Compound & Symmetry & Method & Electrons per atom (filled shells, O 2p) & Band centre from the valence band top (filled shells, O 2p) [eV] \\
\hline
GeV3O9 & Cc & r²SCAN+U & 4.8 & -4.35 \\